compound  symmetry  method  magnetization M [μB/atom]
orthorhombic tin selenide  Pnma  rev-vdW-DF2  0.00